Crystal & Case & Functional & Remark & Result \\
\hline
clean (111) facet of Cu2O & etch step Br2(g) → 2 Br (each on 1 Cu), with the surface's Cu-Cu formed, and Cu-Cu and Cu-Cu parted (Br2 breaking its Br-Br bond), 1.24 nm² cell & HSE06-D3(BJ)//r2SCAN+rVV10 & not checked against measurements; its electronic state is in doubt; the surface is metastable, as it has a lower form & reaction energy from separated reactants to product -3.30 eV \\
CH3Cl* → CH3* + Cl* on η2-CuAl(001) (Al/Cu-terminated, axis convention b < c < a) & - & rev-vdW-DF2 & not checked against measurements & reaction energy E_rxn, non-interacting separate adsorbates -2.19 eV \\
GaF3(01-12), fivefold site & ligand transfer F* + AlCl3 → Cl* + AlFCl2, which hands Cl to a top Ga atom (originally bonded to 5 F), 2.01 nm² cell & ωB97M-V//r2SCAN+rVV10 & not checked against measurements; the ligand ends on another atom & E_rxn, isolated reactants to isolated products -0.49 eV \\
Si0.5Ge0.5(100) p(2×2), clean, with buckled (asymmetric) dimers & etch step (*Ge)2(*SiF)GeF → the surface without it + GeF2(g) (GeF2 leaving, with its neighbour's F; once the site has reacted with 1 F2), 1.22 nm² cell & RPBE//r2SCAN+rVV10 & not checked against measurements; one random arrangement of the alloy; other bonds change too & reaction energy (to the separated products, at the best site found) 3.21 eV \\
the reaction CCH2CHCCCHCHC* → CCH2CHCC* + CHCHC* on Ir(100) & - & r2SCAN+rVV10//rev-vdW-DF2 & not checked against measurements & reaction energy E_rxn, non-interacting separate adsorbates 0.31 eV \\
reaction CHCHCHCHC* + O* → CCHCHCHC* + OH* on the Pt(111) surface & - & rev-vdW-DF2 & not checked against measurements & reaction energy E_rxn, non-interacting separate adsorbates -0.13 eV \\
reaction ZrCpCl* → Zr(Cp)* + Cl* on Al-terminated D023-ZrAl3(110) & - & r2SCAN+rVV10//rev-vdW-DF2 & this method puts whole depositions too far uphill & reaction energy E_rxn, non-interacting separate adsorbates -0.06 eV \\
GaN(0001) with three F for every four top Ga atoms & ligand transfer F* + SiCl2(CH3)2 → Cl* + SiFCl(CH3)2, which hands Cl to a top Ga atom (originally bonded to 3 N and 3 F), 1.40 nm² cell & HSE06-D3(BJ)//r2SCAN+rVV10 & not checked against measurements; the polar slab has an unscreened field & ΔE (separated reactants → separated products, most stable surface structure found) -1.02 eV \\